Task: estimate the r²SCAN+SOC result for the point defect As_{Ge} in GeLa5Rh2 (Fmmm) (1 of 4 replaced).
Answer: near-Fermi-level density of states (DOS, window half-width ≈ 0.4 eV) 0.842 states/eV per atom

Q: What does PET-MAD-S 1.6 (machine-learned potential) give for CGeSi8 (R3m)?
A: The mean atomic volume is 18 Å3/atom.

Q: What does SCAN give for the (110) surface of RbAuC2 (P4/mmm) (15.8 Å film)?
A: The E_vac − E_CBM is 2.8 eV.

Q: What does N12 give for the point defect Sb_{Bi} (site 2 of 2) in Bi2O6SrZr (R3) (1 of 8 replaced)?
A: The computed largest spacing between adjacent energy levels near the Fermi level is 3.202 eV and the computed energy separation between the highest filled and lowest empty states is 3.202 eV.

Q: What does DFT-LDA give for Ni substituting for Cu (2-fold site) in CuSbS2 (P-1) (1 in 8) (remark: doubtful)?
A: The net spin magnetic moment per cell is 0.000 Bohr magnetons and the maximum site-projected spin moment is 0.000 Bohr magnetons.

Q: What does DFT (PBEsol) give for the CoHfSi3 (1 0 0) surface (Cmmm) (3.8 Å thin film)?
A: The surface energy is 2.0 J/m^2.

Q: What does optPBE-vdW give for the point defect C_{N} (site 1 of 4) in Al6GaN7 (Imm2) (7.14% C substitution)?
A: The computed largest spacing between adjacent energy levels near the Fermi level is 2.236 eV and the computed energy separation between the highest filled and lowest empty states is 0.089 eV.

Q: What does DFT (PBEsol) give for the SiZr2 (1 0 0) surface (I4/mmm) (3.9 Å thin film)?
A: The WF is 3.6 eV.

Q: What does DFT (PBEsol) give for Hf5Sb4 (I4/m)?
A: The mean atomic volume is 24 Å3/atom.

Q: What does DFT (PBEsol) give for the point defect Sb_{Te} in ordered Mg0.5Cd0.25Hg0.25Te (I-4) (1 of 16 replaced)?
A: The energy of substitution is 1.7 eV.

Task: estimate the DFT-LDA result for the (11-20) surface of RbMoTeO6 (P312) (5.3 Å film) (remark: doubtful: the cell's symmetry or starting geometry may have kept it from a lower structure).
Answer: near-Fermi-level density of states (DOS, window half-width ≈ 0.2 eV) 0.043 states/eV per atom

Q: What does r2SCAN meta-GGA give for Sr2Ir3Rh (R-3m)?
A: The near-Fermi-level density of states (DOS, window half-width ≈ 0.4 eV) is 0.898 states/eV per atom.

Task: estimate the DFT (PBEsol) result for the point defect I_{Br} (next to 2 Lu) in a sheet of Br2LuS2Sc (1 of 12 replaced).
Answer: energy of substitution 0.6 eV

Q: What does r2SCAN meta-GGA give for PdCuAu3 (Cm)?
A: The mean atomic volume is 16 Å3/atom.

Q: What does r²SCAN+rVV10 give for Sb substituting for Mo (8-fold site) in a sheet of MoSTe (1 in 12)?
A: The energy of substitution is 4.7 eV.

Q: What does TM give for the neutral point defect Va_{Te} (site 2 of 2) in Ag5BiTe6 (C2/m) (36-atom cell, chemical potentials of the pure elements) (remark: doubtful: it includes the strain energy of another functional's geometry)?
A: The formation energy is 0.9 eV.

Task: estimate the r2SCAN meta-GGA result for the point defect P_{Si} (site 5 of 7) in CSi7 (Pm) (1.79% P substitution).
Answer: lattice parameter along the a axis 6.026 angstrom, lattice constant b 3.639 angstrom, unit cell dimension c 6.312 angstrom, ⟨d⟩ from the doped site to its 4 NNs 2.281 angstrom and relative change in mean atomic volume -0.169 %

Task: estimate the DFT (PBEsol) result for Al4BaGa2 (Cmmm).
Answer: G_H 28.94 GPa, Young's modulus (Voigt–Reuss–Hill average) 73.66 GPa, polycrystalline Poisson's ratio ν (Hill average) 0.273, longitudinal acoustic velocity (polycrystalline average) 4.576 km/s, S-wave velocity of the polycrystalline material 2.558 km/s and elastic-constant Debye temperature T_D 309.1 K

Q: What does HSE06 hybrid DFT give for Cd4OSe3 (Pmn21)?
A: The mean atomic volume is 25 Å3/atom.

Q: What does optB88-vdW give for S3Sc4 (Cmmm)?
A: The near-Fermi-level density of states (DOS, window half-width ≈ 0.4 eV) is 0.570 states/eV per atom.

Task: estimate the optB88-vdW result for MgO8Sb2SrZn (P3) (remark: doubtful: it includes the strain energy of another functional's geometry).
Answer: SrMg2Sb2O8–SrZn2Sb2O8 mixing energy (P-3 endmembers as reference) 0.335 meV/atom

Q: What does HSE06 hybrid DFT give for Al2B3N6Sc (P31m) (remark: doubtful: it includes the strain energy of another functional's geometry)?
A: The AlBN2–ScBN2 mixing energy (P3m1 endmembers as reference) is 8.498 meV/atom.

Task: estimate the DFT-LDA result for a sheet of SiBiTe3 (P-31m) (2 layers).
Answer: ionization potential (IP) 5.2 eV

Q: What does r2SCAN meta-GGA give for Ir5Mn (Cmmm)?
A: The near-Fermi-level density of states (DOS, window half-width ≈ 0.2 eV) is 0.784 states/eV per atom, the spin polarisation in the vicinity of the Fermi level is 29.31 % and the maximum site-projected spin moment is 3.228 Bohr magnetons.

Task: estimate the DFT (PBEsol) result for the (010) surface of Pd5Al6 (C2/m) (12.6 Å film).
Answer: surface energy 1.4 J/m^2

Task: estimate the evGW0@r²SCAN result for ClTl (Fm-3m).
Answer: computed band gap E_g 4.1 eV
In the lab, ClTl (Pm-3m) shows a band gap of 3.22 eV (indirect).

Q: What does DFT (PBEsol) give for InSn2 (I4/mmm)?
A: The formation enthalpy is 0.0 eV atom⁻¹.

Q: What does DFT (PBEsol) give for Al3CaGa3Ir (P4mm)?
A: The formation enthalpy is -0.4 eV atom⁻¹.

Q: What does HSE06 hybrid DFT give for the BPt2Yb (11-20) surface (P6222) (3.6 Å thin film)?
A: The WF is 3.6 eV.

Task: estimate the optB86b-vdW result for the CeSi2 (1 1 0) surface (I41/amd) (10.0 Å thin film).
Answer: WF 3.8 eV

Q: What does r2SCAN meta-GGA give for the (11-20) surface of Au4In3Sb3 (P3m1) (9.1 Å film) (remark: doubtful: it includes the strain energy of another functional's geometry)?
A: The surface energy is 0.5 J/m^2.

Q: What does HSE06 hybrid DFT give for AuSb (Pnma)?
A: The near-Fermi-level density of states (DOS, window half-width ≈ 0.4 eV) is 0.311 states/eV per atom.